| Compound | Case | Method | Remark | Fermi-referenced Ti 2p3/2 XPS binding energy calibrated to a single measured peak [eV] |
|---|---|---|---|---|
| clean (100)-oriented TiN surface | surface Ti atom (bonded to 5 N, and to O of the adsorbate; 0.5 Å above the adsorbate-free surface's top heavy atom) beside the adsorbed product of the step RuO4 → RuO3* + O*, adsorbed at an areal density of 0.86/nm² | RPBE ΔSCF on r²SCAN+rVV10 geometries | its lab check passed, but had no case like this; may be in another magnetic state; its calibration, in a metal, may not carry over; the product may have lower forms | 454.81 |
| clean C54 TiSi2(001) surface | surface Ti atom (bonded to H and 8 Si, and to C and Al of the adsorbate; 0.1 Å above the adsorbate-free surface's top heavy atom) beside intact adsorbed AlMe2(OiPr), adsorbed at an areal density of 0.64/nm² | r²SCAN ΔSCF on r²SCAN+rVV10 geometries | its lab check passed, but had no case like this; the thin slab distorts; the surface is metastable, as it has a lower form; its calibration, in a metal, may not carry over; a bond of the surface opens | 454.04 |